Simulation summary

Compound	Symmetry	Case	Functional	Remark	Net spin moment of the cell [μB]	Largest spin moment on one atom [μB]
K2NaGaAs2	C2/c	Ti substituting for Ga, 1 in 4	PBEsol	doubtful: the moment doesn't fit the electron count, so bands are partly filled on this k-mesh	0.886	0.368
InGaAlP3	Cm	neutral Al-on-P antisite (next to 2 Al, 1 Ga and 1 In), 36-atom cell	PBE	doubtful: the moment doesn't fit the electron count, so bands are partly filled on this k-mesh	1.793	0.137
K2TaNbO6	P4/mmm	neutral K vacancy, 30-atom cell	r2SCAN	-	1	0.074
trigonal gallium aluminum phosphide (Ga2AlP3)	P3m1	neutral Al-site vacancy (site 2 of 2), 48-atom supercell	MS2	-	1.07	0.215